Simulation summary

BaPt2Ga2 intermetallic [I4/mmm]
functional: r2SCAN
N(E) within ~0.4 eV of EF: 0.512 states/eV per atom

CaScPt2Al intermetallic [I-4m2], neutral aluminum on the calcium site (Al(Ca)), 25-site supercell
functional: PBEsol
N(E) within ~0.4 eV of EF: 0.531 states/eV per atom